## Gd2O3 in Ia-3
optB88-vdW results
magnetic moment: 0.00 μB per atom

## manganese phosphorus triselenide in R-3, #148
BEEF-vdW results
remark: in its own antiferromagnetic order
magnetic moment: 0.00 μB per atom

## beta-dimolybdenum nitride
PBE+D3 results
magnetic moment: 0.00 μB per atom

## PbFeO(BO$_3$) in Pnma, #62
vdW-DF-cx results
remark: in its own antiferromagnetic order
magnetic moment: 0.00 μB per atom